DFT results

1. a free-standing (100) film of 6 cation layers cut from antipolar orthorhombic (Pbca) ZrO2, indexed on a 10.1 × 5.3 × 5.1 Å cell, with 1 × (O added as a peroxide) on each face per 27 Å² cell: HSE06 on r2SCAN+rVV10 geometries (remark: not checked against measurements; the k-mesh can miss a band edge) ionisation energy (mean of both faces) 8.04 eV, EA (average of both surfaces) 3.06 eV, computed electronic band gap (counting any surface states) 4.98 eV
2. freestanding HfO2 membrane with (100) faces and 6 cation layers, derived from the antipolar orthorhombic Pbca polymorph, indexed with a = 10.0 Å, b = 5.2 Å, c = 5.0 Å, 1 × (3 O → 2 N) per face per 26 Å² cell: r2SCAN+rVV10 (remark: the same calculation in HSE06 missed its lab check; the k-mesh can miss a band edge) ionisation energy from the bulk band edge (mean of both faces) 7.68 eV
3. M-phase (P21/c) Hf0.5Zr0.5O2 (100) film with 3 layers of metal ions and vacuum on both sides, Hf planes alternating with Zr planes, no capping or adsorbates: one-shot HSE06 on r2SCAN+rVV10 orbitals and geometries (remark: not checked against measurements; it may have no barrier to the lower form; only metastable; the k-mesh can miss a band edge) ionisation energy I measured to the upper of the slab's two vacuum levels 7.62 eV, IE (lower-E_vac face) 6.47 eV, electron affinity Eea of the termination with the higher vacuum energy 3.32 eV, electron affinity Eea of the termination with the lower vacuum energy 2.17 eV, computed electronic band gap (counting any surface states) 4.30 eV
4. (110)-cut slab of B1-AlN (Fm-3m) with 9 cationic layers and vacuum on both sides, before adsorption: HSE06 on r2SCAN+rVV10 geometries (remark: this method missed its lab check; the k-mesh can miss a band edge) ionisation energy from the bulk band edge (mean of both faces) 5.80 eV